Computed values

Crystal & Case & Theory & Remark & Result \\
\hline
O₂Si-back-bonded Si dangling bond near the SiO$_{2}$/Si(001) interface of model 2 & in a-SiO$_{2}$ 0.9 Å from interface 1, Fermi energy at the Si valence-band edge, against the isolated H$_{2}$ molecule & HISS & one site in one model; the defect moves or rebonds away from this site; not checked against measurements & formation energy relative to the H-passivated site (q = +1) -0.42 eV \\
a Si dangling bond (backed by three C) near the interface of SiO2 on 4H-SiC(1-100) & 0.4 Å into the 4H-SiC from interface 2, Fermi level at the VBM of 4H-SiC, against H2 molecules & r²SCAN & one site in one model; not checked against measurements & formation energy relative to the H-passivated site (q = +1) -0.49 eV; formation energy relative to the H-passivated site (q = -1) 3.93 eV \\